First-principles data

[rVV10] Ta2Nb2Ru (space group C2/m) (remark: doubtful: it includes the strain energy of another functional's geometry): energy of mixing from Nb4Ru and Ta4Ru in the R-3m structure = -37.21 meV/atom
[MS-B86bl] quaternary Heusler MnRhCoSn (space group F-43m), (110) surface, 8.6 Å film: work function = 4.4 eV